When BaMgF4 (Cmc21) is measured, the bulk modulus is 60.65 GPa (orthorhombic, 293 K, adiabatic, Hill average of measured single-crystal constants, ultrasonic pulse). When BaMgF4 (space group Cmc21) is calculated with r2SCAN+D3, the bulk modulus is 61 GPa.